According to HSE12, Cd8Te3Se4S (Cm, monoclinic) has a calculated energy gap of 1.61 eV. At the HSEsol level, Ti2MoGe2Si4 (C222, orthorhombic) shows a DOS within ~0.2 eV of EF of 0.231 states/eV per atom.